[DFT-r2SCAN] ordered GaSb₀.₅P₀.₅ [I-42d, tetragonal]: mass density = 5.03 g cm⁻³, formation energy with respect to competing phases = 37 meV atom⁻¹, energy of cohesion = 3.25 eV atom⁻¹
[r2SCAN+rVV10] bismuth platinum oxide (Bi₂PtO₆) [C2/c, monoclinic]: magnetic moment = 0.0 μB/atom
[DFT-r2SCAN] indium niobium oxide (In₂NbO₅) [Cmm2, orthorhombic]: cell volume per atom = 16 A^3/atom
[r2SCAN+U] NaV4O8 [I-4]: largest atomic magnetic moment = 1.39 Bohr magnetons, saturation magnetic polarisation Js = 0.41 T, FM stabilisation energy against the most favourable competing order = 5 meV per magnetic atom
[DFT-r2SCAN] V₂FeIr intermetallic [P4/mmm, tetragonal]: largest atomic magnetic moment = 2.30 Bohr magnetons, saturation magnetic polarisation Js = 0.11 T, magnitude of the spin polarisation of the Fermi-level density of states = 31 %
[DFT-r2SCAN] gadolinium aluminum oxide (GdAlO₂) [Pmn2₁, orthorhombic]: E_f = -3.0 eV atom⁻¹
[r2SCAN+U] MnInO3 [P63cm]: modulus of rigidity (G) = 69 GPa, E-modulus = 184 GPa
[DFT-PBEsol] AgSbS2 [P4122]: bulk modulus K = 52 GPa
[r2SCAN+U] praseodymium europium titanium oxide (PrEuTiO₄) [P2₁/c, monoclinic]: cell volume per atom = 14 A^3/atom
[DFT-r2SCAN] Cu₂RhIrRe₂S₈ [P-1, triclinic], (001) slab: ionization potential = 5.4 eV
[r2SCAN+rVV10] rock-salt barium sulfide: mass density = 4.31 g cm⁻³, formation energy with respect to competing phases = -327 meV atom⁻¹, energy of cohesion = 5.10 eV atom⁻¹ [expt.: density = 4.25 g/cm³ (cubic, 298 K), cohesive energy = 214.6 kcal/mol (rock salt)]
[r2SCAN+U] rubidium iron oxide (Rb₁₃Fe₁₇O₃₂) [R3, rhombohedral]: mass density = 4.00 g cm⁻³, formation energy with respect to competing phases = 47 meV atom⁻¹, density of states at the Fermi energy = 0.20 per eV per atom
[DFT-HSE06] RbAu [Cmcm]: calculated Eg (direct) = 0.31 eV, calculated band gap including spin-orbit coupling = 0.30 eV
[r2SCAN+U+rVV10] TiMoF8 [P-3] (remark: the magnetic order is undecided): largest atomic magnetic moment = 0.98 Bohr magnetons, saturation magnetic polarisation Js = 0.05 T, FM stabilisation energy against the most favourable competing order = -12 meV per magnetic atom
[DFT-r2SCAN] NaInGe [P4/nmm], (001) surface: workfunction = 2.6 eV
[DFT-HSE06] CsBaSi₂NH₆F₂₂ [P1, triclinic]: calculated bandgap energy = 6.9 eV